DFT results

Compound; Symmetry; Case; Functional; Remark; Result
amorphous 5:1:6 indium-gallium-zinc oxide; -; "O atom (neighbours Ga at 1.82 Å (which has 3 O), Zn at 1.94 Å (4 O), Zn at 1.96 Å (4 O); 3.13 Å from the defect) at an O vacancy holding one H (charge 0; as H on metal; the missing O was bonded to 3 In and 1 Ga; nearest metals In at 2.2 Å, Ga at 2.5 Å, In at 2.7 Å, In at 2.9 Å and Zn at 3.4 Å)"; LAK on r²SCAN geometries; "not checked against measurements; a learned potential made the glass; it may ionize in a larger cell; this form is never the stable one in HSE06"; "¹⁷O isotropic hyperfine coupling constant -69.3 MHz; smallest-magnitude principal value of the ¹⁷O hyperfine tensor -56.1 MHz; ¹⁷O hyperfine principal value (intermediate in magnitude) -56.8 MHz; oxygen-17 principal hyperfine parameter A of largest magnitude -95.0 MHz"
amorphous Si3N4 with 4.3 NH2 and 4.3 NH per nm²; -; "surface Si atom (bonded to 3 N, and to N of the adsorbate; 1.3 Å below the adsorbate-free surface's top heavy atom) beside intact adsorbed Hf(NMe2)4, coverage 0.86 per nm²"; r²SCAN ΔSCF on r²SCAN+rVV10 geometries; "its lab check passed, but had no case like this; one small patch, and a learned potential made the glass; the surface is metastable, as it has a lower form; a bond of the surface opens"; "Si 2p3/2 core-electron binding energy (CEBE) from the adsorbate-free substrate's vacuum level on a scale anchored to one measured line 106.04 eV; Si 2p3/2 CLS relative to the substrate component 0.80 eV; Si 2p3/2 BE shift from the substrate line (initial-state part only) 0.74 eV; Si 2p3/2 core-level shift from the substrate line (final-state part only) 0.06 eV"
the reaction CCHCHCC* → CCHCHC* + C* on Ru(0001); -; -; RPBE//rev-vdW-DF2; not checked against measurements; reaction energy for separately adsorbed reactants and products -0.56 eV
hydroxylated low-cristobalite SiO₂(101) with 4.9 non-geminal silanols per nm²; -; "etch step (*NH)(*O)2SiF + HCl(g) → (*O)2SiClF···*NH2 (HCl adding across the Si-N back bond; NH in place of one of the site's O neighbours), 1.63 nm² cell"; r²SCAN+rVV10; -; "ZPVE correction to the activation barrier from the adsorbed state 0.11 eV; zero-point correction to the apparent activation barrier, measured from the separated reactants 0.16 eV; ZPVE correction to the adsorption energy before reaction 0.05 eV; ΔE_ZPE for the reaction, from isolated reactants to product 0.19 eV"
Si–N bond cleavage in Si(CH₂SiH₃)(OH)₂-NHSiH₃ (a cluster model of SiCN) by F⁻ in aqueous solution; -; 3 further explicit waters, etchant at 1 mol/L, associative path; ωB97M-V/C-PCM//B3LYP-D4; this method missed its lab check; "relative Gibbs energy of the pre-reactive complex (25 °C, separated reactants as zero) 16.2 kJ/mol; Gibbs free energy of the first transition state (Si-F bond formation) relative to the separated reactants at 25 °C 50.2 kJ/mol; relative Gibbs energy of intermediate 1 (adduct, 25 °C, separated reactants = 0) 36.3 kJ/mol; Gibbs energy ΔG of transition state 2 (transfer of hydrogen) relative to the infinitely separated reactants at 25 °C 75.3 kJ/mol; free energy of intermediate 2 (an adduct) with respect to the isolated reactants at 25 °C 62.9 kJ/mol; relative Gibbs energy of the post-reaction complex (25 °C, separated reactants as zero) 3.6 kJ/mol"
gas-phase ion-pair formation e⁻ + Te(OH)(OiPr) → Te(OiPr)⁺ + OH⁻ + e⁻; -; -; B2GP-PLYP-D3(BJ)//ωB97X-D3(BJ); not checked against measurements; reaction threshold energy from thermochemistry at 0 K 9.03 eV
InGaZnO₄ in the amorphous state; -; "O atom (bonded to 1 In, 1 Ga and 1 Zn; to 2 In, 1 Ga and 1 Zn without the defect; 3.34 Å from the defect) at interstitial H (charge -1; as a hydroxyl; nearest metals In at 2.6 Å, Zn at 2.6 Å, Ga at 2.7 Å, In at 2.7 Å and In at 2.7 Å)"; HSE06 on r²SCAN geometries; "such values missed their lab check; a learned potential made the glass; metals trap two of the electrons, and in HSE06 such forms are almost never as stable as charge +1"; ¹⁷O QCC (C_Q) 4.56 MHz
amorphous SiO₂ with one OH group per six Si atoms (Si₃₆O₇₅H₆ model); -; reaction Si-OH + NH3 → Si-NH2 + H2O of one molecule with one Si-OH bond, at one 1.61 Å bond picked for a low transition state, with the attacked Si bonded to 4 O, and the leaving O to 1 H and 1 Si at an angle of 125° to the bond, in the product; r²SCAN+rVV10; the glass is a bond-switching model; "partial charge of the attacked silicon from Bader analysis 3.23 e; net atomic charge of the molecule's N from Bader analysis -1.68 e"
outward hopping of N at the Al termination of RuAl(100); -; 1.4 N atoms/nm², from its most stable site 2.15 to 4.3 Å deep to that up to 2.15 Å deep; rev-vdW-DF2; not checked against measurements; "ZPE-uncorrected overall barrier 2.47 eV; zero-point vibrational energy (ZPVE) correction to the barrier height -0.04 eV; pre-exponential factor at 300 °C 1e+13 s⁻¹"
gaseous RhCp(CO)(N2); -; name: carbonyl(cyclopentadienyl)(dinitrogen)rhodium; ωB97M-V//ωB97X-D3(BJ); not checked against measurements; "vertical ionisation energy (VIE) 7.19 eV; adiabatic IP 6.88 eV; adiabatic EA (anion relaxes to weakly associated fragments) 0.58 eV; vertical electron detachment energy of the weakly bound anionic fragment complex 1.86 eV"
aqueous cleavage of the Si-O bond of SiF2-O in the ring SiF2O(SiH2O) (a cluster model of strained SiO2) by acid hydrolysis with H3O⁺; -; 3 further explicit waters, etchant at 1 mol/L, associative path; r²SCAN-D4/SMD//B3LYP-D4; "this method missed its lab check; rough, as its top isn't a saddle; probably too high, as the hydronium must stay beside the bond"; "Gibbs energy of activation at 25 °C taken as the largest increase from the reactants or any preceding minimum 34.0 kJ/mol; per-bond log10 TST rate (rate in s⁻¹) for 1 M etchant at T = 25 °C 6.8"
Ti substituting for Si at the coincidence interface of C54 TiSi2(001) with Si-terminated 3C-SiC(111); -; one antisite atom per 0.59 nm², matched at 3:7 surface cells, rotated by 10.7°, SiC strained by 1.6% and 1%, with a the shortest axis and c the longest; GGA-PBEsol; "not checked against measurements; an idealized interface, with no sites tried inside the SiC"; impurity segregation energy at the most favourable site with respect to a substitutional lattice site in bulk TiSi₂ (negative = exothermic) -2.06 eV
TiN; Fm-3m; free-standing 2.99 nm thick (110) film, 20 atomic layers; PBEsol on rescaled r²SCAN geometries; this method missed its lab check on elements' work functions; workfunction ϕ 3.16 eV
isolated Co⁰–Se⁰ atom pair; -; lowest electronic state found, relative to the separate atoms; scalar-relativistic CCSD(T); not checked against measurements; "interaction energy at a separation of 1.4 Å 12.68 eV; interaction energy at a separation of 1.5 Å 6.494 eV; interaction energy at a separation of 1.6 Å 2.542 eV"
adsorbed AsH₃ on a fluorinated monoclinic HfO₂ (1̄11) surface carrying 18.3 F atoms per nm²; -; coverage 0.76 per nm², intact; r²SCAN+rVV10; "the surface is metastable, as it has a lower form; a bond of the surface opens"; "shortest As_ads–Hf_surf bond distance 3.07 angstrom; largest change in d(As–H) from the free to the adsorbed molecule -0.017 angstrom"
NiAl; Pm-3m; free-standing 3.04 nm thick (110) film, 15 atomic layers, with 8.6 F atoms/nm² adsorbed in an ordered layer on the top face, 300 K, current along [001]; PBEsol on rescaled r²SCAN geometries; not checked against measurements; "Sharvin conductance per width G_Sh/W at a Fermi-level offset of -0.2 eV 32.4 G₀/nm; Sharvin conductance per width G_Sh/W at a Fermi-level offset of -0.1 eV 33.8 G₀/nm; Sharvin conductance per width G_Sh/W at a Fermi-level offset of +0.1 eV 33.8 G₀/nm; Sharvin conductance per width G_Sh/W at a Fermi-level offset of +0.2 eV 33.4 G₀/nm"